First-principles data

Formula  Space group  Case  Functional  Remark  Result
SrMg2InSn  I4mm  -  SCAN  -  electronic density of states near the Fermi level (within about 0.2 eV) 0.249 states/eV per atom
TiPtPd₂  P4/mmm  -  LDA  -  electronic density of states near the Fermi level (within about 0.2 eV) 0.377 states/eV per atom; Fermi velocity averaged over the Fermi surface 2.506 10⁵ m/s
ordered Hf₀.₅Zr₁.₅Pd  P4mm  -  LDA  -  electronic density of states near the Fermi level (within about 0.2 eV) 0.669 states/eV per atom
Ir₂PdAl₃  P4/mmm  -  r2SCAN+SOC  -  electronic density of states near the Fermi level (within about 0.2 eV) 0.172 states/eV per atom
LaAu₂Cu₂  I4/mmm  -  HSE06  -  electronic density of states near the Fermi level (within about 0.2 eV) 0.386 states/eV per atom
CaYC4  Cmmm  +3% uniaxial strain along [001], other dimensions held  r²SCAN  -  electronic density of states near the Fermi level (within about 0.2 eV) 0.150 states/eV per atom; strain energy 6.290 meV per atom; uniaxial tensile stress (negative in compression) 4.276 GPa
Nb₂Ti₃Mn  R3̄m  -  r2SCAN+rVV10  -  electronic density of states near the Fermi level (within about 0.2 eV) 0.759 states/eV per atom
Cr₃MnSn₂  P4mm  -  r2SCAN+SOC  -  electronic density of states near the Fermi level (within about 0.2 eV) 0.952 states/eV per atom
MgScZr₂N  P4/mmm  -  optB88-vdW  -  electronic density of states near the Fermi level (within about 0.2 eV) 0.482 states/eV per atom
Ta₄SiCN₂  Pmm2  -  PBEsol  doubtful: the average over energy may be far from the value at the Fermi level itself, and can even change the other way  electronic density of states near the Fermi level (within about 0.2 eV) 0.333 states/eV per atom
Nb₆IrPd  I4/mmm  -  PBEsol  -  electronic density of states near the Fermi level (within about 0.2 eV) 1.027 states/eV per atom; Hill shear modulus 46.79 GPa; Young's modulus E in the Hill approximation 130.7 GPa; elastic stiffness coefficient c11 285.5 GPa; elastic stiffness coefficient c12 192.0 GPa; elastic stiffness coefficient c13 157.0 GPa
YCuPb₅  P4/mmm  -  PBEsol  -  electronic density of states near the Fermi level (within about 0.2 eV) 0.469 states/eV per atom